DFT results

Crystal & Space group & Functional & Result \\
\hline
C12H6N4O2S2 & P21/c & r²SCAN+rVV10 & average Bader volume of C 9.6 Å^3; average Bader volume of H 5.8 Å^3; average Bader volume of O 14.4 Å^3; average Bader volume of N 15.4 Å^3; average Bader volume of S 24.1 Å^3 \\
Mo-Ni-Pt compound MoNiPt₂ & Pmmn, orthorhombic & DFT (r2SCAN) & average Bader volume of Mo 12.3 Å^3; average Bader volume of Ni 10.6 Å^3; average Bader volume of Pt 16.7 Å^3 \\